formula & symmetry & case & theory & remark & principal ²⁷Al hyperfine value (smallest in size) [MHz] & principal ²⁷Al hyperfine value (middle in size) [MHz] & principal ²⁷Al hyperfine value (largest in size) [MHz] \\
\hline
2H-AlN & - & pair made of a N self-interstitial and a N self-interstitial, charge -1, spin 1/2, about C1 symmetry, nucleus: Al with 4 N at 1.80 to 1.86 Å, 2.58 Å from the atom with the most spin & HSE & the isotropic part lacks core polarization & 24.1 & 24.8 & 33.0 \\
alpha-Al2O3 & R-3c & Zn on Al's site next to a vacancy of O, charge +2, spin 1/2, about C1 symmetry, nucleus: Al with 6 O at 1.84 to 2.00 Å, 1.87 Å from the atom with the most spin & HSE & the isotropic part lacks core polarization & -10.9 & -10.9 & -12.2 \\